Computed values

| compound | space group | system | method | remark | result |
|---|---|---|---|---|---|
| MoSi₂ | I4/mmm | Sb incorporated on the Si sublattice (Sb_{Si}) | RPBE | not checked against measurements | formation energy relative to the most stable Sb site in the extreme Mo-rich limit, where a native defect has zero formation energy 0.00 eV; formation energy relative to the most stable Sb site in the extreme Si-rich limit, where a native defect has zero formation energy 0.08 eV; formation energy above that of the most favorable Sb site, for chemical potentials at the middle of their allowed range 0.00 eV |
| bare TiN(100) | - | reaction Ru(EtCp)(dmpd) → Ru(EtCp)* + dmpd* (Ru(EtCp)(dmpd) = (2,4-dimethylpentadienyl)(ethylcyclopentadienyl)ruthenium) at a full inhibitor layer of ethanol (bound by EtOH → C2H5O* + ½ H2; 6.7 per nm²), less one molecule per cell,, 1.78 nm² cell, gas at 10 Pa | transition-state theory on r²SCAN+rVV10 | not checked against measurements; from a constrained structure, not a true saddle; the final products' energy is unknown; with estimated vibrations | log10 of net reaction events per site per second at 150 °C, disregarding competing reactions -66.3; log10 of net reaction events per site per second at 250 °C, disregarding competing reactions -53.9; log10 of net reaction events per site per second at 350 °C, disregarding competing reactions -45.5 |
| RuAl | Pm3̄m | vacancy-assisted Mg migration, on Al's site, paired with a vacancy of Al | RPBE on r²SCAN geometries | not checked against measurements; a structure wasn't relaxed in its final electronic state; the vacancy wasn't relaxed in its final electronic state | Eb(solute–vacancy), with Eb > 0 for attraction 0.25 eV |
| isolated neutral Y–Mo atom pair | - | lowest electronic state found, relative to the separate atoms | scalar-relativistic PBE0 | not checked against measurements | interatomic potential at 0.3 Å 9979.4 eV; interatomic potential at 0.35 Å 6717.2 eV; interatomic potential at 0.4 Å 4773.3 eV; interatomic potential at 0.45 Å 3389.1 eV; interatomic potential at 0.5 Å 2421.1 eV; interatomic potential at 0.6 Å 1340.2 eV |